Simulation summary

tetragonal MgLuNO (P4/mmm) / r2SCAN meta-GGA (remark: without LO-TO splitting) / top optical phonon 545 cm⁻¹
rhombohedral In2Al2NSb3 (R3m) / DFT (PBEsol) / volume 26.5 Å³ per atom
rhombohedral Sn3Si4Ge7 (R3m) / DFT (PBEsol) / lowest optical phonon at the zone centre (negative if imaginary) 31.05 cm⁻¹ / mean lattice thermal conductivity at 300 K 18.34 W/(m K) / lattice thermal conductivity along the c axis at 300 K 10.47 W/(m K) / mean lattice thermal conductivity at 300 K with a single isotope of each element 20.62 W/(m K)
orthorhombic ordered Mg0.5Hg0.5Se (Pmn2_1) / r2SCAN meta-GGA / energy of formation -0.85 eV per atom
Ag3C3N3TeS2 (Cm) / DFT (PBEsol) (remark: doubtful: it relaxed to a cell whose proportions differ from the given one's by over 8%) / energy of formation 0.34 eV per atom
1T-hafnium diselenide, +1.2% [1-100]/[11-20] shear strain / rev-vdW-DF2 / lowest optical phonon at the zone centre (negative if imaginary) 92.47 cm⁻¹ / mean lattice thermal conductivity at 300 K 7.414 W/(m K) / lattice thermal conductivity across the c axis at 300 K 10.00 W/(m K) / lattice thermal conductivity along the c axis at 300 K 2.239 W/(m K) / mean lattice thermal conductivity at 300 K with a single isotope of each element 7.489 W/(m K)
hexagonal HfPtGa (P-6m2) / HSE06 hybrid DFT / volume 17.0 Å³ per atom
orthorhombic HfSnS2Se2 (Imm2) / PET-OMAD-S (machine-learned potential) / bulk modulus 39 GPa
Sc3AsS2 (Immm) / HSEsol / elastic Debye temperature 510.9 K
ZrCoPtZn (F-43m) / HSE06 hybrid DFT / volume 15.7 Å³ per atom
CaB2HfO6 (R-3c), -3.6% biaxial strain in the (0001) plane / r2SCAN meta-GGA / volume 10.9 Å³ per atom
HfPS (P4/nmm) / DFT (PBEsol) / resistivity at 300 K 28.4 μΩ cm
Ti6GaSi (P-6m2) / PET-OMat-S (machine-learned potential) / lowest optical phonon at the zone centre (negative if imaginary) 112.4 cm⁻¹
cubic ScZrZn2 (Fm-3m) / vdW-DF-cx / volume 17.9 Å³ per atom
monoclinic AgBSe2 (Cc) / HSE06 hybrid DFT / lowest optical phonon at the zone centre (negative if imaginary) 27.28 cm⁻¹
orthorhombic CuIr3 (Cmmm), -2.4% uniaxial deformation along [100] / DFT (PBEsol) / lattice constant a 5.186 Å / lattice constant b 7.757 Å / lattice constant c 2.676 Å / density 19.75 g/cm³ / mean distance to the nearest neighbour 2.593 Å / shortest distance from Cu to its first shell of neighbours 2.593 Å